calcite-type VBO3 in R-3c
functional: BEEF-vdW
calculated band gap: 0.00 eV